HfNCl2 on Hf/N-terminated HfN(100) | rev-vdW-DF2 (remark: the program warned about an electronic state) | nearest surface N distance from adsorbate Hf 2.12 angstrom | shortest adsorbate-surface Hf-Hf bond length 2.99 angstrom | nearest surface Hf distance from adsorbate Cl 2.68 angstrom | nearest surface Hf distance from adsorbate N 2.01 angstrom | hafnium–chlorine bond length in the adsorbate 2.50 angstrom | hafnium–nitrogen bond length in the adsorbate 1.86 angstrom